First-principles data

Q: What does r²SCAN+U give for the (001) surface of Sr2FeSbO6 (I4/m) (ending in Sr2O2 over FeSbO4 and, on the other side, ending in FeSbO4 over Sr2O2)?
A: The mean surface excess energy per unit area is 1.30 J m-2, the energy of occupied surface states above the valence band maximum is 0.26 eV, the onset of empty surface states below the bulk CB edge is 1.17 eV and the mean direction-averaged surface stress (tensile positive) is 1.8 N/m.